r2SCAN+rVV10 run on GeTaSe4 (space group Pm, No. 6) finished: formation energy per atom = -0.58 eV atom⁻¹
r²SCAN run on V2TaC2 (space group C2/m, No. 12) finished: density ρ = 9.09 g/cc, energy relative to competing phases = 29 meV/atom, cohesion energy = 7.14 eV atom⁻¹, Fermi-level density of states = 0.38 per eV per atom
r²SCAN run on Fe2Ti (space group P63/mmc, No. 194) finished: largest atom-resolved magnetic moment = 2.52 μB, magnetization = 1.00 T, absolute value of the spin polarization at EF = 4 %
r²SCAN run on Bi2CaSiO6 (space group Pna21, No. 33) finished: mean atomic volume = 14.4 Å³ per atom
r²SCAN run on CoSc (space group Pm-3m, No. 221) finished: largest atom-resolved magnetic moment = 1.18 μB, magnetization = 0.00 T, absolute value of the spin polarization at EF = 0.00 %
r²SCAN run on WFrCl7 (space group P1, No. 1) (remark: the magnetic order is undecided) finished: largest atom-resolved magnetic moment = 0.58 μB, magnetization = 0.00 T, FM stabilisation energy against the most favourable competing order = -1 meV per magnetic atom
r2SCAN+U run on RuTi2O6 (space group P21/c, No. 14) finished: mean atomic volume = 10.5 Å³ per atom
r²SCAN run on Mn3CrTiHf (space group R3m, No. 160) finished: largest atom-resolved magnetic moment = 2.64 μB, magnetization = 0.43 T, absolute value of the spin polarization at EF = 30 %
HSE run on perovskite TaSmON2 (remark: 4f levels left out) finished: computed minimum direct band gap = 1.82 eV
r²SCAN run on Cs36CrAg17Bi18 (space group P-1) finished: formation energy per atom = -0.41 eV atom⁻¹
r²SCAN run on MgGeP2 (space group Pna21) finished: density ρ = 2.98 g/cc, energy relative to competing phases = 6 meV/atom, cohesion energy = 3.49 eV atom⁻¹; vs experiment: MgGeP2 (sphalerite, F-43m): density = 2.92 g/cm³ (298 K, X-ray)
r²SCAN run on ZrLa2O5 (space group R-3m, No. 166) finished: density ρ = 6.71 g/cc, energy relative to competing phases = 303 meV/atom, cohesion energy = 6.93 eV atom⁻¹
r2SCAN+DMFT at 600 K with a fixed double counting, paramagnetic run on Al3Mn4Mo2Ti3C6 (space group Cmcm, No. 63), double counting: fixed, bands: r2scan, kelvin: 600 finished: DMFT-calculated electronic gap of the paramagnet = 0.0 eV, DMFT mass enhancement 1/Z = 1.37, γ per formula unit (DMFT) = 26.2 mJ/(mol K²), largest dynamically screened local magnetic moment along a single axis in the paramagnetic phase (DMFT) = 0.40 μB, highest DMFT-calculated instantaneous local moment along the quantization axis = 1.94 μB
r²SCAN run on Ni4CoFe3B4 (space group Aem2, No. 39) (remark: the magnetic order is undecided) finished: net magnetic moment μ = 0.77 Bohr magnetons per atom
r²SCAN run on InGa2AlO6 (space group R3) finished: net magnetic moment μ = 0.00 Bohr magnetons per atom
r2SCAN+U run on Cu2SeO6 (space group P-1, No. 2) finished: density ρ = 4.32 g/cc, energy relative to competing phases = 8 meV/atom
r²SCAN run on Fe2BaN2 (space group Ibam, No. 72) finished: mean atomic volume = 17.9 Å³ per atom
r²SCAN run on Mg3LaN3 (space group P-31m, No. 162) finished: density ρ = 4.11 g/cc, energy relative to competing phases = 208 meV/atom, cohesion energy = 4.24 eV atom⁻¹
r²SCAN run on Ca5LaCo6N6 (space group P-4m2) finished: mean atomic volume = 15.1 Å³ per atom
r2SCAN+U run on ReCu6Cs8F18 (space group Fm-3m, No. 225) finished: incompressibility = 7 GPa
r²SCAN run on Cs3CdO5N (space group P-1, No. 2) finished: mean atomic volume = 22.2 Å³ per atom
r²SCAN run on Nb3Mn3C (space group I41md) finished: net magnetic moment μ = 0.32 Bohr magnetons per atom
r²SCAN run on YNi2Al3 (space group P6/mmm) finished: formation energy per atom = -0.69 eV atom⁻¹
r2SCAN+rVV10 run on Bi2PbAg2Ba4Te6 (space group R-3m, No. 166) finished: net magnetic moment μ = 0.00 Bohr magnetons per atom
r²SCAN run on Zn3BN3 (space group P63/m, No. 176) finished: formation energy per atom = -0.38 eV atom⁻¹
r²SCAN run on TbHfTaN4 (space group Pnma) (remark: 4f moments left out) finished: net magnetic moment μ = 0.00 Bohr magnetons per atom
r²SCAN run on Ni2SbTe (space group P-6m2, No. 187), (11-21) facet, spin-restricted finished: work function Φ = 4.61 eV
r2SCAN+rVV10 run on MoCoNiS4 (space group P1, No. 1) finished: formation energy per atom = -0.62 eV atom⁻¹
r2SCAN+rVV10 run on IrScS3 (space group P-1, No. 2) finished: computed energy gap = 1.17 eV
r2SCAN+rVV10 run on Bi6MnMg10Te2 (space group P3m1, No. 156) finished: computed isolated monolayer bandgap = 0.76 eV
HSE run on Sr3As4O12Br2 (space group P-3, No. 147) finished: computed energy gap = 4.64 eV
r²SCAN run on RuIn2O6 (space group P212121, No. 19) finished: formation energy per atom = -1.37 eV atom⁻¹